formula	symmetry	method	remark	net spin moment [Bohr magnetons per atom]
NaCrF₆ (sodium chromium fluoride)	R3̄	r2SCAN+U	the magnetic order is undecided	0.12
LuBr₃ (lutetium bromide)	P6₃/mmc	HSE06+D3	-	0.00
YMnNi	Imma	r²SCAN	-	1.07
LiFeTiI₆ (lithium iron titanium iodide)	C2	r2SCAN+U+rVV10	-	0.00
Ag₃Cr₂P₂S₁₀	Cm	r2SCAN+rVV10	the magnetic order is undecided	0.00
NaInBr2	Cmcm	r2SCAN+rVV10	-	0.00
baddeleyite-type tantalum oxynitride	-	GGA-PBE	-	0.00
PaGe2Si	P4/mmm	r²SCAN	-	0.00